Calculated properties

Compound; Space group; Case; Functional; Result
monoclinic Bi1 Sb3 Se1 Te5; Cm; neutral Li_{i}, 30-site supercell, all Δμ = 0 relative to the elemental phases; PBE+D3(BJ); formation energy -0.79 eV
tetragonal Mg1 Nb1 O6 Ta1 (100); P-42_1m; 4.7 Å thick; DFT (PBEsol); surface energy σ 1.02 J/m^2